Na2Gd2MgS5 [Cmcm]
functional: PBE
calculated density: 3.70 g/cm³
cohesive energy: 4.33 eV per atom

NbMnBe [Cmcm]
functional: r2SCAN
calculated density: 6.70 g/cm³
energy relative to competing phases: 11 meV per atom
cohesive energy: 4.61 eV per atom
total DOS at the Fermi energy: 0.61 per eV per atom

Ti3SBr7 [P3m1]
functional: r2SCAN+rVV10
calculated density: 4.39 g/cm³
energy relative to competing phases: -11 meV per atom
cohesive energy: 4.05 eV per atom

La2YMn3O9 [Pnma]
functional: r2SCAN+U
calculated density: 6.21 g/cm³
energy relative to competing phases: 13 meV per atom

Sb2O2(SO4) [P21212]
functional: PBE
calculated density: 3.34 g/cm³
energy relative to competing phases: 22 meV per atom
cohesive energy: 4.31 eV per atom
observed: Sb2O2(SO4) (phase not stated): density = 4.89 g/cm³ (298 K)

RuPt2Al3 [P-3m1]
functional: r2SCAN
calculated density: 11.39 g/cm³
cohesive energy: 5.67 eV per atom
total DOS at the Fermi energy: 0.50 per eV per atom

sodium tetrahydroxoborate [C2]
functional: r2SCAN
calculated density: 2.16 g/cm³
energy relative to competing phases: 39 meV per atom
cohesive energy: 4.38 eV per atom
observed: NaH4BO4 (triclinic, P-1): density = 1.91 g/cm³

ordered Ac2Te2.5S0.5 [Pmc21]
functional: r2SCAN+rVV10
calculated density: 7.35 g/cm³
cohesive energy: 5.10 eV per atom

AgFeF5 [C2/c]
functional: r2SCAN+rVV10
calculated density: 4.49 g/cm³
energy relative to competing phases: 17 meV per atom
cohesive energy: 3.86 eV per atom

Tl2AgSbSe4 [I-42m]
functional: r2SCAN+rVV10
calculated density: 7.18 g/cm³
energy relative to competing phases: 23 meV per atom
cohesive energy: 2.98 eV per atom

CeNiCl6 [R-3]
functional: r2SCAN+U
calculated density: 3.38 g/cm³
energy relative to competing phases: 60 meV per atom

CeRe4B4 [P42/n]
functional: r2SCAN
calculated density: 13.20 g/cm³
energy relative to competing phases: 51 meV per atom
cohesive energy: 6.93 eV per atom
total DOS at the Fermi energy: 0.90 per eV per atom